Compound, Space group, System, Method, Remark, Result
bare β-Si3N4(0001) slab, -, "etch step *NH + HCl(g) → Cl (on 1 Si) + *NH-H (HCl splitting its H-Cl bond; once the site has reacted with 1 HCl), supercell cross-section 1.50 nm²", r²SCAN+rVV10, "the surface is metastable, as it has a lower form", zero-point correction to the adsorption energy before reaction 0.06 eV; zero-point correction to the reaction energy (from the separated reactants to the product) 0.20 eV
clean Si(001)-2×1, -, "band of the Si-Si stretch of SiH2 bonded to two Si (mixed with the motion of the slab's own bonds; the lower in wavenumber of 2 such; one mode per cell) at the reacting site after the step SiH2(g) → SiH2* (at the two atoms of one dimer (bare Si and bare Si)), 2.4 nm² cell", r²SCAN+rVV10, "the product may have lower forms; less sure, as it couples to atoms that were held", harmonic wavenumber 430 cm-1
the aqueous cleavage of the Si-N bond of Si(NH2)2F-NHSiH3 (a cluster model of silicon nitride) by water (helped by H2PO4⁻), -, "3 further explicit waters, etchant at 1 mol/L, associative path", PBE0-D3(BJ)/SMD//B3LYP-D4, this method missed its lab check; the change with temperature is unreliable; ωB97M-V's Si-N barriers are far below those from measured etch rates, "log10 of the Eyring rate per bond in s⁻¹ (80 °C, 1 mol/L of etchant) 6.2; log10 of the Eyring rate per bond in s⁻¹ (160 °C, 1 mol/L of etchant) 5.5"
gas-phase reaction [Sn(OMe)2]2 → 2 Sn(OMe)2, -, -, r²SCAN-D4//PBE0-D3(BJ), not checked against measurements, dissociation enthalpy at 298 K 163.2 kJ/mol
kingstonite (Rh3S4), C2/m, "r2SCAN structure, axes c < a < b", r2SCAN, -, mean Fermi velocity 2.65 ×10⁵ m/s
adsorbed Al(CH3)2Cl on Rh(211), -, -, r²SCAN+rVV10//rev-vdW-DF2, "the same calculation in rev-vdW-DF2 missed its lab check on binding energies; some starts fell apart, so it may be short-lived; the slab's lower magnetic state isn't used", harmonic free energy of adsorption at 10 Pa (200 °C) -1.57 eV; harmonic free energy of adsorption at 10 Pa (300 °C) -1.30 eV; harmonic free energy of adsorption at 10 Pa (400 °C) -1.04 eV
gas-phase reaction HfCp2Cl2 + HOSiH2OSiH2OH → Hf(OSiH2OSiH2OH)CpCl2 + CpH, -, second reactant: a molecular model of a pair of neighbouring silanols; surface modeled: silica, ωB97X-D3(BJ), -, Hf-O distance (new bond in the first product) 1.93 Å; Hf-O Mayer bond order (new bond in the first product) 1.03; H-O distance (new bond in the first product) 0.97 Å; H-O Mayer bond order (new bond in the first product) 0.90; Hirshfeld charge on the Hf in the first product 0.64 e; H-C distance (new bond in the second product) 1.11 Å
HfO2, Pca21, "Al on Hf's site, charge 0, spin 1/2, about C1 symmetry, nucleus: O with 3 Hf at 2.01 to 2.22 Å, 2.67 Å from the atom with the most spin", HSE06, "a lower, rearranged state exists; the electron may be partly the host's own", principal ¹⁷O hyperfine value (smallest in size) -1.08 MHz; principal ¹⁷O hyperfine value (middle in size) -1.28 MHz; principal ¹⁷O hyperfine value (largest in size) -29.3 MHz; core-polarization part of the isotropic ¹⁷O hyperfine coupling 7.77 MHz
"model SiOCH: methylated a-SiO2, 2.8 Si-CH3 nm⁻², 1.4 OH nm⁻²", -, "(1-ethyl-1,4-cyclohexadiene)(ethylbenzene)ruthenium adsorbed, 1.45 nm² slab cell, gas phase at 10 Pa", transition-state theory on optB88-vdW//r²SCAN+rVV10, not checked against measurements; one patch of a glass that a learned potential made; the slab may have a lower form, "log10 of the equilibrium fractional coverage by the intact molecule, ignoring reactions (250 °C) -4.6"
"Pca2₁ Hf0.5Zr0.5O2 with 6.25% Ga on cation sites, compensated by vacancies on 1.56% of O sites", -, "(111) film, +1% biaxial strain, one Hf15Zr15Ga2O63 SQS", r²SCAN+rVV10, -, volume per cation site 33.67 Å³; mean polar displacement of the anions from their fluorite sites 0.242 Å; mean in-plane stress (positive if tensile) 2.8 GPa
pair of neutral Zr and Ru atoms in vacuum, -, "lowest electronic state found, classical scattering, repulsive part of the potential, Ru projectile on a stationary Zr target, lab-frame energy", scalar-relativistic r²SCAN, not checked against measurements, nuclear stopping cross section (at 211 eV) 458 eV Å²; nuclear stopping cross section (at 632 eV) 935 eV Å²; nuclear stopping cross section (at 2108 eV) 1830 eV Å²; nuclear stopping cross section (at 6324 eV) 2890 eV Å²
the 180° domain wall on (10-10) in wurtzite Al0.833Gd0.167N, -, "the zigzag inversion boundary IDB*, one random arrangement of 216 sites", r²SCAN+rVV10, not checked against measurements, "wall energy 194 mJ/m²; mean barrier for the wall to move one step, held flat 508 mJ/m²"
otherwise hydrogen-covered (0001) face of 4H-SiC with bilayer steps, -, "reaction F* + H* → HF(g) (recombinative desorption) at an atom of a step's edge and the lower terrace's nearest (C-F and Si-H), periodic surface cell, 2.62 nm²", r²SCAN+rVV10, this method missed its lab check on barriers, activation barrier 2.56 eV; reverse barrier (from the adsorbed products) 0.80 eV
HfNi4As2, P4_2/mnm, geometry optimized at the r²SCAN level, r²SCAN+SOC + Boltzmann transport with a constant mean free path, the same calculation in r2SCAN missed its lab check, ordinary weak-field Hall coefficient at 295 K (negative if electron-like) (field along a) 0.780 ×10⁻¹⁰ m³/C; ordinary weak-field Hall coefficient at 295 K (negative if electron-like) (field along c) -0.517 ×10⁻¹⁰ m³/C; ordinary weak-field Hall coefficient at 295 K (negative if electron-like) (averaged over directions) 0.348 ×10⁻¹⁰ m³/C
"Ge(100)-(2×1), with one H on each dimer atom", -, "reaction Ge-H* + ZnEt2 → Ge-ZnEt* + C2H6 (ligand exchange on a hydrogen-ended surface), 1.28 nm² cell", r²SCAN+rVV10, -, H-C distance at the transition state (a bond that the reaction forms) 1.61 Å; Zn-Ge distance at the transition state (a bond that the reaction forms) 2.72 Å; Ge-H distance at the transition state (a bond that the reaction breaks) 1.93 Å; Zn-C distance at the transition state (a bond that the reaction breaks) 2.10 Å; lower bound on the transition state's imaginary frequency 1139 cm-1
atomic H adsorbed on Al-terminated RuAl(100) precovered with 22.3 Ru per nm², -, 1.07 nm² cell, r²SCAN+rVV10//rev-vdW-DF2, the same calculation in rev-vdW-DF2 missed its lab check on clean surfaces; the surface itself rearranges; may include the slab's own magnetism; the layer rearranges into a lower form than its reference; the layer is metastable, formation energy (against H2(g)) -0.89 eV; change in adsorption energy from the clean surface (positive if weaker) -0.79 eV
SiO2 film on Si3N4, -, O atom (bonded to 2 Si at 1.61 to 1.63 Å with an angle of 144°; 5.6 Å into the amorphous SiO2 from the interface) in a stack, HSE06, one small model of the interface, intrinsic-atomic-orbital (IAO) charge of O (ground state) -0.93 e
a Ga vacancy with added H near the interface of amorphous SiO2 on amorphous InGaZnO4 (model 2), -, 2.4 Å into the amorphous InGaZnO4 from interface 1, HSE06, one site in one model; includes a wider rearrangement of the stack; not checked against measurements, passivation reaction energy (negative if exothermic) exchanging atoms with H2 molecules (Fermi level at mid-gap of amorphous InGaZnO4) -1.98 eV
the reaction Al(N(CH3)3)* → Al* + N(CH3)3* on Al/Co-terminated CoAl(110), -, -, r²SCAN+rVV10//rev-vdW-DF2, this method puts whole depositions too far uphill; the slab's lower magnetic state isn't used, reaction energy (each species adsorbed separately) 0.78 eV
C54-TiSi2, -, hafnium at the titanium position (Hf(Ti)), RPBE, not checked against measurements, relaxation volume 6.6 Å³; slope of the formation energy with tensile biaxial strain in the (001) plane -89 meV/%; slope of the formation energy with tensile strain under uniaxial stress along [100] -44 meV/%
"antipolar orthorhombic (Pbca) ZrO2 with Sc on 6.25% of cation sites, compensating vacancies on 1.56% and uncompensated vacancies on 1.56% of O sites", -, "no applied stress, one SQS realization with cell contents Zr30Sc2O62", PBEsol, not checked against measurements, shortest edge of the pseudocubic cell 5.020 Å; middle edge of the pseudocubic cell 5.073 Å; longest edge of the pseudocubic cell 5.234 Å
Mo(cyclo[CCHCHCHCH]) adsorbed on Si-terminated tetragonal MoSi2(112), -, -, rev-vdW-DF2, this method missed its lab check, "formation energy (against Mo(s), CH4(g) and H2(g)) 4.01 eV"
C, Fd-3m, "Cl migration by the interstitial mechanism, path: the lowest for long-range travel, charge -1", HSE06, a change of spin could lower the barrier; the same calculation in r2SCAN missed its lab check, migration volume (positive if pressure raises the barrier) 1.3 Å³; slope of the migration barrier with tensile biaxial strain in the (001) plane (minimum over orientations) -245 meV/%; slope of the migration barrier with tensile biaxial strain in the (001) plane (maximum over orientations) 19 meV/%; slope of the migration barrier with tensile strain under uniaxial stress along [110] (minimum over orientations) -154 meV/%; slope of the migration barrier with tensile strain under uniaxial stress along [110] (maximum over orientations) 121 meV/%
gaseous BMe(NH2)2, -, name: diamino(methyl)borane, r²SCAN-D4//ωB97X-D3(BJ), not checked against measurements, adiabatic ionization energy 8.74 eV
gas-phase dissociative ionization e⁻ + GeCl3(StBu) → GeCl2(StBu) + Cl⁺ + 2 e⁻, -, -, PBE0-D3(BJ)//ωB97X-D3(BJ), not checked against measurements, thermochemical threshold energy at 0 K 16.68 eV
gaseous SiF2(NH2)⁺, -, "singlet, cation of: amidodifluorosilicon", ωB97X-D3(BJ), -, Hirshfeld charge on the Si atom 0.97 e; Hirshfeld charge on each F atom -0.08 e; Hirshfeld charge on the amido ligand 0.19 e
solid W(acac)(OMe)3O, -, "molecular crystal, space group P21/c, 4 formula units per primitive cell", rev-vdW-DF2, this method missed its lab check on differences between like compounds; this functional's sublimation energies depend on the pseudopotentials, static sublimation energy (no vibrations) 125.6 kJ/mol; sublimation enthalpy at 298 K 120.3 kJ/mol; energy to separate the crystal into unrelaxed molecules 135.8 kJ/mol; energy change of a free molecule on relaxing from its shape in the crystal -10.2 kJ/mol
single Cu adatom at an A-type step on Cu(111) with Si in every other edge site, -, -, r²SCAN+rVV10, the added element's arrangement is assumed, distance to the nearest Cu atom (at the step's foot) 2.34 Å; Bader charge (at the step's foot) 0.00 e; magnitude of its Hirshfeld spin moment (at the step's foot) 0.00 μB
In2O3 (Ia-3) with Zr on 6.25% of the In sites (1.9×10²¹ cm⁻³), -, "periodic array of neutral dopants, site beside 6 O, at the undoped r2SCAN lattice, site symmetry 2", r2SCAN, "not checked against measurements; another form is close in energy, and other methods may prefer it", change from spin-orbit coupling in the Fermi level's depth in the band (undoped host with as many electrons in rigid bands) -0.002 eV
single N-for-O substitution in a low-density model of amorphous InGaZnO4 at 5.24 g/cm³, -, "on a threefold-coordinated O site with Ga (1.86, 1.88 Å) and Zn (2.04 Å) neighbors in the pristine host", HISS, "a learned potential made the glass; not checked against measurements, and a related check on crystals missed; a single hole may be bound too weakly; one site in one model", transition level below conduction band (+1/0) 1.90 eV; transition level below conduction band (0/-1) 0.90 eV; transition level above valence band (+1/0) 1.63 eV; transition level above valence band (0/-1) 2.63 eV
gas-phase dissociative electron attachment e⁻ + MoCl(PMe3) → Mo(PMe3)⁻ + Cl, -, -, B2GP-PLYP-D3(BJ)//ωB97X-D3(BJ), not checked against measurements; spin-contaminated; an electronic state is unsure, thermochemical threshold energy at 0 K 5.09 eV
reaction Al(acac)* → Al* + acac* on Al/Rh-terminated RhAl(110), -, acac: acetylacetonate, rev-vdW-DF2, "the saddle has no imaginary mode on a rigid slab; the barrier may be too low, as DFT didn't follow the whole path; DFT didn't follow the whole path", Al-O distance in the transition state (breaking bond) 2.38 Å; net Bader charge on the adsorbate in the transition state -0.36 e; zero-point correction to the forward barrier -0.08 eV